cubic lutetium zinc sulfide Lu2ZnS4 (Fd-3m) by r2SCAN → formation energy -1.92 eV/atom
monoclinic CTeO5 (P21/c) by r2SCAN → formation energy -1.07 eV/atom
orthorhombic zirconium cobalt carbide Zr3CoC3 (Pmmm) by PBEsol → formation energy -0.72 eV/atom
monoclinic LaSbTe3 (P21/m) by r2SCAN+rVV10 → formation energy -0.88 eV/atom
tetragonal copper scandium oxide CuSc2O4 (I41/amd) by r2SCAN → formation energy -2.80 eV/atom
monoclinic gallium ruthenium oxide Ga2RuO6 (P21/c) by r2SCAN → formation energy -1.47 eV/atom
triclinic cadmium manganese tungsten oxide CdMn2WO6 (P-1) by r2SCAN+U+rVV10 → formation energy -1.98 eV/atom
tetragonal hafnium titanium nitride Hf2TiN4 (P4122) by r2SCAN → formation energy -1.75 eV/atom
triclinic copper hafnium oxide Cu3HfO5 (P-1) by r2SCAN+U → formation energy -1.76 eV/atom
orthorhombic W2SiO6 (Fddd) by r2SCAN → formation energy -2.18 eV/atom
Lu2ZnO4 (Pnma) by r2SCAN → formation energy -3.14 eV/atom
Sb2O5 (C2/c) by r2SCANh → formation energy -1.41 eV/atom [experiment: formation enthalpy = -232 kcal/mol, or -1.44 eV/atom (298 K)]
Ir4O7 (Imma), no spin by r2SCAN → formation energy -0.69 eV/atom
cubic iron indium nitride Fe3InN (Pm-3m) by r2SCAN → formation energy 0.01 eV/atom
tetragonal magnesium cobalt germanide MgCoGe (P4/nmm) by r2SCAN → formation energy -0.21 eV/atom
Mo3Al4B2 (Cmcm) by r2SCAN → formation energy -0.28 eV/atom
Rb2CrSe2 (Immm) by r2SCAN+rVV10 → formation energy -1.10 eV/atom
tetragonal scandium titanium silicide Sc2TiSi (I-4) by r2SCAN → formation energy -0.45 eV/atom
tetragonal intermetallic HfV3Al12 (P42/mnm) by r2SCAN → formation energy -0.34 eV/atom
monoclinic gallium selenide GaSe (C2/m) by vdW-DF-cx → formation energy -0.49 eV/atom [experiment: GaSe (phase not stated): formation enthalpy = -38.5 kcal/mol (298 K)]
rhombohedral zinc zirconium oxide Zn2ZrO4 (R-3m) by r2SCAN → formation energy -2.38 eV/atom
chalcopyrite CuAlSe2 by r2SCAN+rVV10 → formation energy -0.74 eV/atom
tetragonal lanthanum zirconium oxide LaZrO2 (P-4m2) by r2SCAN → formation energy -2.85 eV/atom
SrVO3F (P-62m) by r2SCAN → formation energy -3.13 eV/atom
BeB9O13(OH)3 (P1) by r2SCAN → formation energy -2.33 eV/atom
rhombohedral zinc rhodium tin oxide ZnRh2SnO6 (R3) by r2SCAN+rVV10 → formation energy -1.33 eV/atom
tetragonal yttrium indium titanium oxide YInTiO5 (P4/mmm) by r2SCAN → formation energy -2.93 eV/atom
monoclinic SiTeSe (P21/c) by r2SCAN+rVV10 → formation energy -0.28 eV/atom
monoclinic titanium tantalum fluoride TiTaF7 (C2/m) by r2SCAN+U+rVV10 → formation energy -3.46 eV/atom
monoclinic zinc beryllium telluride ZnBe2Te3 (C2) by r2SCAN+rVV10 → formation energy -0.47 eV/atom
Y2ScH6 (Immm) by r2SCAN → formation energy -0.76 eV/atom
La2ScNiPt2C4 (P21/c) by r2SCAN → formation energy -0.57 eV/atom